Calculated properties

PBEsol gives cadmium indium aluminum oxide (CdInAlO4) (space group R3m) (uniaxial strain ∥ [11-20]: +2%, transverse dimensions constant) a mean nearest-neighbour (NN) spacing of 2.005 Å, a shortest Al–neighbor distance in the first coordination shell of 1.850 Å and a longest Al–neighbour distance in the first coordination sphere of 1.942 Å. PBEsol predicts that Mg2Zn2S3Se (space group P3m1) (+1.6% biaxial strain in the (0001) plane, other dimensions held) has a mean nearest-neighbour (NN) spacing of 2.413 Å, a shortest S–neighbor distance in the first coordination shell of 2.337 Å and a longest S–neighbour distance in the first coordination sphere of 2.477 Å.